PET-OMat-S (machine-learned potential) run on Co3NbSi4 in R3 finished: lowest optical phonon at the zone centre (negative if imaginary) = 111.9 cm⁻¹